Calculated properties

gaseous SiMe3(OH) (name: hydroxytrimethylsilane) was studied in binary-encounter-Bethe (BEB) theory on G0W0 levels//ωB97X-D3(BJ) (remark: not checked against measurements), where its Maxwellian electron-impact ionization rate coefficient at Te = 2 eV equals 2.2e-16 m³/s, its Maxwellian electron-impact ionization rate coefficient at Te = 3 eV equals 2.2e-15 m³/s, its Maxwellian electron-impact ionization rate coefficient at Te = 5 eV equals 1.7e-14 m³/s and its Maxwellian electron-impact ionization rate coefficient at Te = 10 eV equals 9.7e-14 m³/s. Within binary-encounter-Bethe (BEB) theory on G0W0 levels//ωB97X-D3(BJ), gaseous Cu(acac)(SMe2) (name: (acetylacetonato)(dimethyl sulfide)copper) (remark: not checked against measurements) is found to have a Maxwellian electron-impact ionization rate coefficient at Te = 2 eV of 1.1e-15 m³/s, a Maxwellian electron-impact ionization rate coefficient at Te = 3 eV of 7.2e-15 m³/s, a Maxwellian electron-impact ionization rate coefficient at Te = 5 eV of 4.1e-14 m³/s and a Maxwellian electron-impact ionization rate coefficient at Te = 10 eV of 2e-13 m³/s. gaseous SbCl2Br (name: bromodichloroantimony) was studied in binary-encounter-Bethe (BEB) theory on G0W0 levels//ωB97X-D3(BJ) (remark: not checked against measurements), where its Maxwellian electron-impact ionization rate coefficient at Te = 2 eV equals 4e-16 m³/s, its Maxwellian electron-impact ionization rate coefficient at Te = 3 eV equals 3.6e-15 m³/s, its Maxwellian electron-impact ionization rate coefficient at Te = 5 eV equals 2.4e-14 m³/s and its Maxwellian electron-impact ionization rate coefficient at Te = 10 eV equals 1.2e-13 m³/s. gaseous MgClBr (name: bromochloromagnesium) was studied in binary-encounter-Bethe (BEB) theory on G0W0 levels//ωB97X-D3(BJ) (remark: not checked against measurements), where its Maxwellian electron-impact ionization rate coefficient at Te = 2 eV equals 3e-16 m³/s, its Maxwellian electron-impact ionization rate coefficient at Te = 3 eV equals 2.7e-15 m³/s, its Maxwellian electron-impact ionization rate coefficient at Te = 5 eV equals 1.7e-14 m³/s and its Maxwellian electron-impact ionization rate coefficient at Te = 10 eV equals 8.5e-14 m³/s. gaseous Co(CO)(NO)(CNMe) (name: carbonyl(methyl isocyanide)(nitrosyl)cobalt) was studied in binary-encounter-Bethe (BEB) theory on Hartree-Fock orbitals with an ωB97M-V threshold (remark: not checked against measurements; its ionization threshold is unsure; spin-contaminated), where its Maxwellian electron-impact ionization rate coefficient at Te = 2 eV equals 6.6e-16 m³/s, its Maxwellian electron-impact ionization rate coefficient at Te = 3 eV equals 3.4e-15 m³/s, its Maxwellian electron-impact ionization rate coefficient at Te = 5 eV equals 1.7e-14 m³/s and its Maxwellian electron-impact ionization rate coefficient at Te = 10 eV equals 8.3e-14 m³/s. Within binary-encounter-Bethe (BEB) theory on G0W0 levels//ωB97X-D3(BJ), gaseous Ru(acac)2 (name: bis(acetylacetonato)ruthenium) (remark: not checked against measurements) is found to have a Maxwellian electron-impact ionization rate coefficient at Te = 2 eV of 1.8e-15 m³/s, a Maxwellian electron-impact ionization rate coefficient at Te = 3 eV of 1.1e-14 m³/s, a Maxwellian electron-impact ionization rate coefficient at Te = 5 eV of 5.9e-14 m³/s and a Maxwellian electron-impact ionization rate coefficient at Te = 10 eV of 2.8e-13 m³/s. Within binary-encounter-Bethe (BEB) theory on G0W0 levels//ωB97X-D3(BJ), gaseous c-C4F6 (name: hexafluorocyclobutene) (remark: not checked against measurements) is found to have a Maxwellian electron-impact ionization rate coefficient at Te = 2 eV of 5.2e-17 m³/s, a Maxwellian electron-impact ionization rate coefficient at Te = 3 eV of 6.7e-16 m³/s, a Maxwellian electron-impact ionization rate coefficient at Te = 5 eV of 6.8e-15 m³/s and a Maxwellian electron-impact ionization rate coefficient at Te = 10 eV of 5.2e-14 m³/s. gaseous AlMe2(NHtBu) (name: (tert-butylamido)dimethylaluminium) was studied in binary-encounter-Bethe (BEB) theory on G0W0 levels//ωB97X-D3(BJ) (remark: not checked against measurements), where its Maxwellian electron-impact ionization rate coefficient at Te = 2 eV equals 5.9e-16 m³/s, its Maxwellian electron-impact ionization rate coefficient at Te = 3 eV equals 4.8e-15 m³/s, its Maxwellian electron-impact ionization rate coefficient at Te = 5 eV equals 3.2e-14 m³/s and its Maxwellian electron-impact ionization rate coefficient at Te = 10 eV equals 1.7e-13 m³/s. gaseous NiCpH (name: (cyclopentadienyl)hydridonickel) was studied in binary-encounter-Bethe (BEB) theory on G0W0 levels//ωB97X-D3(BJ) (remark: not checked against measurements), where its Maxwellian electron-impact ionization rate coefficient at Te = 2 eV equals 5.3e-16 m³/s, its Maxwellian electron-impact ionization rate coefficient at Te = 3 eV equals 3.7e-15 m³/s, its Maxwellian electron-impact ionization rate coefficient at Te = 5 eV equals 2.1e-14 m³/s and its Maxwellian electron-impact ionization rate coefficient at Te = 10 eV equals 1e-13 m³/s. gaseous CuCp(PMe3) (name: (cyclopentadienyl)(trimethylphosphine)copper) was studied in binary-encounter-Bethe (BEB) theory on G0W0 levels//ωB97X-D3(BJ) (remark: not checked against measurements), where its Maxwellian electron-impact ionization rate coefficient at Te = 2 eV equals 1.5e-15 m³/s, its Maxwellian electron-impact ionization rate coefficient at Te = 3 eV equals 8.6e-15 m³/s, its Maxwellian electron-impact ionization rate coefficient at Te = 5 eV equals 4.5e-14 m³/s and its Maxwellian electron-impact ionization rate coefficient at Te = 10 eV equals 2.1e-13 m³/s. gaseous Y(NMe2)3 (name: tris(dimethylamido)yttrium) was studied in binary-encounter-Bethe (BEB) theory on Hartree-Fock orbitals with an ωB97M-V threshold (remark: not checked against measurements), where its Maxwellian electron-impact ionization rate coefficient at Te = 2 eV equals 1.2e-15 m³/s, its Maxwellian electron-impact ionization rate coefficient at Te = 3 eV equals 7.6e-15 m³/s, its Maxwellian electron-impact ionization rate coefficient at Te = 5 eV equals 4.2e-14 m³/s and its Maxwellian electron-impact ionization rate coefficient at Te = 10 eV equals 2e-13 m³/s. gaseous ZrCp2 (name: bis(cyclopentadienyl)zirconium) was studied in binary-encounter-Bethe (BEB) theory on G0W0 levels//ωB97X-D3(BJ) (remark: not checked against measurements), where its Maxwellian electron-impact ionization rate coefficient at Te = 2 eV equals 4.6e-15 m³/s, its Maxwellian electron-impact ionization rate coefficient at Te = 3 eV equals 1.9e-14 m³/s, its Maxwellian electron-impact ionization rate coefficient at Te = 5 eV equals 7.4e-14 m³/s and its Maxwellian electron-impact ionization rate coefficient at Te = 10 eV equals 2.8e-13 m³/s.